Simulation summary

crystal & space group & case & functional & calculated electronic band gap [eV] & observed \\
\hline
C2H4S2 & Pna21 & at 4.5 GPa & r2SCAN+D3(BJ) & 1.7 & - \\
N-Nb2O5 & - & under biaxial strain of -1% in the (001) plane & r2SCAN+SOC & 2.3 & unstrained Nb2O5 (phase not stated): band gap = 3.4 eV (approximate) \\